DFT results

PtFeSc4 (P4/mmm) by PET-OMat-S (machine-learned potential) -> bulk modulus B 66 GPa
fcc Ar (Fm-3m) by rVV10 -> bulk modulus B 5 GPa; vs experiment: bulk modulus = 2.7 GPa (fcc, low temperature)